Computed values

β-Si3N4(0001) with 6.0 NH2 and 6.0 NH per nm², band of the antisymmetric Si-N stretch of NH bonded to two Si (one mode per cell) at the reacting site before the step Ru(dmbd)(CO)3 → Ru(dmbd)(CO)2* + CO (dmbd = 2,3-dimethylbutadiene), 1.5 nm² cell | rev-vdW-DF2 | mean bond length ⟨r⟩ of the stretching bonds 1.718 Å